Simulation summary

| compound | space group | theory | computed electronic band gap [eV] |
|---|---|---|---|
| MgGaAlSe₂TeS | P1 | TPSSh | 2.71 |